Calculated properties

Compound & Space group & Case & Functional & Result & measured \\
\hline
RhCu$_2$ & P$\bar{3}$m1, No. 164 & - & LDA & density of states within about 0.2 eV of the Fermi level 0.794 states/eV per atom; mean Fermi velocity 3.928 10⁵ m/s & - \\
Nb & Im$\bar{3}$m, No. 229 & - & optB86b-vdW & density of states within about 0.2 eV of the Fermi level 1.551 states/eV per atom; mean Fermi velocity 5.511 10⁵ m/s & - \\
Ta$_2$Nb$_2$Mo$_2$C$_3$ & C2/m, No. 12 & -1.5% biaxial strain in the (001) plane & PBEsol & density of states within about 0.2 eV of the Fermi level 0.363 states/eV per atom; energy relative to the unstrained cell 11.26 meV/atom; mean in-plane stress, positive in tension -8.957 GPa & - \\
Ag2NiSn & F-43m & - & PBEsol & density of states within about 0.2 eV of the Fermi level 0.417 states/eV per atom; mean Fermi velocity 8.015 10⁵ m/s & - \\
ordered TiGa$_{0.5}$Al$_{0.5}$ & Cmmm, No. 65 & +0.75% uniaxial strain along [010] & PBE & density of states within about 0.2 eV of the Fermi level 0.858 states/eV per atom; mean Fermi velocity 3.220 10⁵ m/s; energy relative to the unstrained cell 0.225 meV/atom; uniaxial stress, positive in tension 0.902 GPa & - \\
bcc Fe & Im$\bar{3}$m, No. 229 & started as Fmmm & PBE & density of states within about 0.2 eV of the Fermi level 0.968 states/eV per atom; mean Fermi velocity 3.996 10⁵ m/s; spin polarisation near the Fermi level 45.98 %; shear modulus (Hill average) 83.55 GPa; Young's modulus (Hill average) 219.6 GPa; elastic constant C11 287.0 GPa & shear modulus = 82 GPa (α, 293 K), Young's modulus = 200 GPa (α), C11 = 231.4 GPa (α, single crystal) \\
BaFe2TiO6 & P4/mmm & on the lattice of BaFe2ZrO6 & PW91 & density of states within about 0.2 eV of the Fermi level 0.682 states/eV per atom; spin polarisation near the Fermi level -16.66 %; largest spin moment on one atom 2.569 μB & - \\
VN & P63/mmc & - & LAK & density of states within about 0.2 eV of the Fermi level 0.301 states/eV per atom; mean Fermi velocity 2.680 10⁵ m/s; energy relative to the rocksalt structure -100.8 meV/atom & - \\
IrLi$_3$N & Pm$\bar{3}$m, No. 221 & - & PBE & density of states within about 0.2 eV of the Fermi level 0.844 states/eV per atom; spin polarisation near the Fermi level -56.88 %; largest spin moment on one atom 0.942 μB & - \\
Ti3ScN & Pm-3m & at 1.5 GPa & PBEsol & density of states within about 0.2 eV of the Fermi level 1.127 states/eV per atom & - \\
NaAgSe & Pmmm, No. 47 & at 15 GPa & MS2 & density of states within about 0.2 eV of the Fermi level 0.277 states/eV per atom & - \\
AuCd$_3$ & Pm$\bar{3}$m, No. 221 & - & LAK & density of states within about 0.2 eV of the Fermi level 0.260 states/eV per atom; mean Fermi velocity 14.43 10⁵ m/s & - \\
BaNiS2 & P4/nmm & +2% uniaxial strain along [001], other dimensions held & PBEsol & density of states within about 0.2 eV of the Fermi level 0.513 states/eV per atom & - \\
VSTe & P$\bar{3}$m1, No. 164 & - & LDA & density of states within about 0.2 eV of the Fermi level 0.943 states/eV per atom; largest spin moment on one atom 0.000 μB & - \\
VTiCN & R3m, No. 160 & +2.4% uniaxial strain along [0001] & r2SCAN & density of states within about 0.2 eV of the Fermi level 0.414 states/eV per atom; mean Fermi velocity 4.222 10⁵ m/s; energy relative to the unstrained cell 7.827 meV/atom; uniaxial stress, positive in tension 11.97 GPa & - \\
linzhiite (FeSi$_2$) & - & +1.5% uniaxial strain along [100], other dimensions held & PBE & density of states within about 0.2 eV of the Fermi level 0.401 states/eV per atom; mean Fermi velocity 2.237 10⁵ m/s; energy relative to the unstrained cell 2.717 meV/atom; uniaxial stress, positive in tension 4.618 GPa & - \\
Sc$_2$Ni$_2$Sn & P4/mbm, No. 127 & -0.75% uniaxial strain along [001] & PBE & density of states within about 0.2 eV of the Fermi level 0.699 states/eV per atom; energy relative to the unstrained cell 0.247 meV/atom; uniaxial stress, positive in tension -0.553 GPa & - \\
NiAgSnSb & Pmn2$_1$, No. 31 & - & r2SCAN & density of states within about 0.2 eV of the Fermi level 0.498 states/eV per atom & - \\
TaTiCrC & P$\bar{3}$m1, No. 164 & on the lattice of TaVCrC & WC & density of states within about 0.2 eV of the Fermi level 0.845 states/eV per atom & - \\
NiCoSi$_2$ & P4/mmm, No. 123 & - & BLYP & density of states within about 0.2 eV of the Fermi level 0.523 states/eV per atom; mean Fermi velocity 4.242 10⁵ m/s & - \\
post-perovskite CaIrO$_3$ & - & - & PBE & density of states within about 0.2 eV of the Fermi level 0.674 states/eV per atom; largest spin moment on one atom 0.000 μB & - \\
Nb3Se2Te4 & P3m1 & - & PBE & density of states within about 0.2 eV of the Fermi level 0.683 states/eV per atom & - \\
Cu$_3$CoN & R3m, No. 160 & on the lattice of Ni3CoN & PBEsol & density of states within about 0.2 eV of the Fermi level 0.731 states/eV per atom; spin polarisation near the Fermi level -6.96 %; largest spin moment on one atom 0.288 μB & - \\
C15 CaAl2 & Fd-3m & - & PW91 & density of states within about 0.2 eV of the Fermi level 0.476 states/eV per atom & - \\